Calculated properties

Calculations on Ti diffusing by the vacancy mechanism in metallic rhodium (Rh) [Fm-3m] (replacing rhodium, with a rhodium-site vacancy as its partner) with DFT (r2SCAN) (remark: not checked against measurements) yield an activation energy for migration in three dimensions of 1.84 eV, an E_saddle,max (solute hops) − E_min (solute–vacancy pair) of 1.10 eV and a solute–vacancy binding energy (positive = attractive) of -0.05 eV. Calculations on interstitial Mn diffusion in 3C-silicon carbide (path: the lowest for long-range travel, charge +2) with DFT-PBEsol (remark: not checked against measurements) yield a migration barrier E_m of 2.76 eV, a migration volume (positive if pressure raises the barrier) of 3.4 Å3, a slope of migration energy vs. tensile biaxial strain in the (001) plane of -61 meV/%, a min. dE_m/dε over orientations (uniaxial stress ∥ [110], tensile ε > 0) of -78 meV/% and a highest change in migration barrier per unit tensile strain over all orientations, uniaxial stress along [110] of 14 meV/%. With PBEsol on r2SCAN geometries, we obtain for Al diffusing by the vacancy mechanism in dimolybdenum nitride (Mo₂N) [I4₁/amd] (replacing molybdenum, with a molybdenum-site vacancy as its partner) (remark: not checked against measurements; the host's order may not be its lowest; the perfect host can distort, which makes this less sure; activation energies built on it missed their lab check) a migration energy along [010] of 2.78 eV, an upper-bound activation energy for migration in three dimensions of 2.78 eV and an E_saddle,max (solute hops) − E_min (solute–vacancy pair) of 0.69 eV. Calculations on interstitial N diffusion in hexagonal lanthanum(III) oxide (path: the lowest for long-range travel within one plane, charge +3) with DFT (r2SCAN) (remark: not checked against measurements) yield a migration barrier E_m of 0.55 eV, a migration volume (positive if pressure raises the barrier) of 1.2 Å3, a slope of migration energy vs. tensile biaxial strain in the (001) plane of 27 meV/%, a min. dE_m/dε over orientations (uniaxial stress ∥ [100], tensile ε > 0) of -3 meV/% and a highest change in migration barrier per unit tensile strain over all orientations, uniaxial stress along [100] of 11 meV/%. Calculations on interstitial Zn diffusion in bixbyite indium sesquioxide [Ia-3] (path: the lowest for long-range travel, charge +2) with DFT (r2SCAN) (remark: not checked against measurements) yield a migration barrier E_m of 0.43 eV, a migration volume (positive if pressure raises the barrier) of 5.7 Å3, a strain derivative of the migration barrier for biaxial strain in the (001) plane (tensile positive), minimum over orientations of -99 meV/%, a maximum ∂E_m/∂ε_biax over orientations, (001) plane, tensile strain positive of -22 meV/%, a min. dE_m/dε over orientations (uniaxial stress ∥ [110], tensile ε > 0) of -77 meV/% and a highest change in migration barrier per unit tensile strain over all orientations, uniaxial stress along [110] of 46 meV/%. Calculations on Co migration by the vacancy mechanism in Nb2N [P-31m] (on Nb's site, paired with a vacancy of Nb) with optB86b-vdW on r2SCAN geometries (remark: not checked against measurements; a lower path may be missing; activation energies built on it missed their lab check) yield an E_m in the (001) plane of 2.72 eV, an upper-bound activation energy for migration in three dimensions of 3.07 eV and an E_saddle,max (solute hops) − E_min (solute–vacancy pair) of 1.97 eV. Calculations on interstitial Ag diffusion in β-silicon nitride (path: the lowest for long-range travel along one line, charge 0) with DFT (r2SCAN) (remark: not checked against measurements) yield a migration barrier E_m of 0.09 eV and a migration volume (positive if pressure raises the barrier) of 0.0 Å3. Calculations on a Ni-site vacancy (V_Ni) in trinickel silicide (Ni₃Si) [Pm-3m] with DFT (r2SCAN) (remark: this method missed its lab check on diffusion in compounds; uses lower magnetic states in which it wasn't relaxed) yield a migration barrier E_m of 1.11 eV and an E_a of diffusion including the defect formation energy, stoichiometric compound at 300 °C of 2.58 eV. Calculations on diffusion of the Si vacancy along the coincidence interface of tetragonal MoSi2(110) with Si-terminated 3C-SiC(111) (near-coincidence 4:9 cell, rotated through 0.1°, SiC layer under -2% and -2.3% in-plane strain) with RPBE (remark: the same calculation in r2SCAN missed its lab check; an idealized interface) yield a migration energy along [-111] of 0.94 eV, a migration barrier in the plane, perpendicular to [-111] of 0.94 eV, an excess migration barrier over bulk for the easiest direction of 0.41 eV and a migration barrier in the easiest direction minus the bulk's, plus the segregation energy of -0.53 eV. Calculations on diffusion of the interstitial O along the coincidence interface of Al3Sc(111) with Ta-terminated WC-type TaN(0001) (near-coincidence 1:4 cell, rotated through 0°, TaN layer under -1.6% and -1.6% in-plane strain) with DFT (r2SCAN) (remark: this method missed its lab check; an idealized interface) yield a migration energy along [10-1] of 0.62 eV, a migration energy along [-12-1] of 0.62 eV, an excess migration barrier over bulk for the easiest direction of 0.03 eV and a migration barrier in the easiest direction minus the bulk's, plus the segregation energy of -0.19 eV. Calculations on the Ni vacancy defect on the CsCl-type NiAl(110) surface terminated by both Al and Ni atoms (bulk-truncated surface) with DFT-PBEsol (remark: the same calculation in r2SCAN missed its lab check on pure metals' adatoms) yield a migration energy along [001] of 2.03 eV, a total activation energy of diffusion (E_form + E_mig) in the [001] direction, stoichiometric crystal at 300 °C of 2.72 eV, an E_m (⊥ [001]) of 1.80 eV and a Q_⊥ (E_f + E_m) for diffusion perpendicular to [001], stoichiometric crystal at 300 °C of 2.49 eV. Calculations on interstitial Ge diffusion in ordered Hf₀.₅Zr₀.₅O₂ [Pc] (an ordered alloy, path: the lowest for long-range travel along one line, charge 0) with DFT-PBEsol (remark: not checked against measurements) yield a migration barrier E_m of 1.38 eV.